DFT results

YScTa2N4O2 in Cm by PBEsol => average electron effective mass 0.37 m0
Ag2AlBSe4 in #82 by r2SCAN => average electron effective mass 0.16 m0
HgIn2PbCl4 in C2/m by GAM => average electron effective mass 0.46 m0
HfPt2S3Se3 in #8 by rVV10 => average electron effective mass 0.41 m0
GaAl4P2Sb3 in Cm by r2SCAN => average electron effective mass 0.34 m0
Sr6HfO8 in Fm-3m by PBEsol => average electron effective mass 0.46 m0
SiSbSe3 in R-3, sheet, 2 layers by PBEsol+D3 => average electron effective mass 0.14 m0
SiGe5O12 in #8 by r2SCAN => average electron effective mass 0.45 m0
Ba2V2O7 in #12 by PBEsol (remark: doubtful) => average electron effective mass 2.29 m0
GaAl4N5 in #82 by TASK (remark: doubtful) => average electron effective mass 0.37 m0
Cd2Zn4STe2Se3 in #8 by r2SCAN => average electron effective mass 0.12 m0
Ca3MgNb2N6 in #1 by r2SCAN => average electron effective mass 0.96 m0
SrPb2Te3 in #12 by GLLB-SC (remark: doubtful) => average electron effective mass 0.18 m0
BaMgO2 in #129 by HISS => average electron effective mass 0.50 m0
Ag2B2SSe3 in C2 by vdW-DF-cx => average electron effective mass 0.28 m0
Zn2SeTe in #122 by r2SCAN+rVV10 => average electron effective mass 0.12 m0